First-principles data

When Pb2BiCl (R-3m) is calculated with r²SCAN+rVV10, the formation energy per atom is -0.48 eV/atom.